First-principles data

crystal, case, theory, remark, result
pristine p(2×2)-reconstructed Ge(100) with buckled dimers, "C atom (in C2H6N; bonded to 3 H and N; one of 2 alike) of the adsorbed product of the step SiH(NMe2)3 → SiH(NMe2)2* + NMe2*, θ = 0.78 nm⁻²", r2SCAN ΔSCF on r2SCAN+rVV10 geometries, "its lab check passed, but had no case like this; the product may have lower forms", "C 1s core-level binding energy (CLBE, from the surface's pre-adsorption vacuum level, aligned to one measured peak) 290.06 eV"
"Si dangling bond (backed by one Ge, one O and one Si) with added O near the interface of HfO2/SiO2 on Si0.5Ge0.5(001) strained to Si", "0.6 Å into the Si0.5Ge0.5 from interface 1, its upper (001) face against SiO2", HSE06, one site in one model; the passivant also bonds to other atoms, "spin-only total magnetic moment of the supercell, charge state -1 0.00 Bohr magnetons; O–Si bond length, the shortest bond of the O atom, in charge state -1 1.637 Å; IAO partial charge on O (charge state -1) -0.92 e"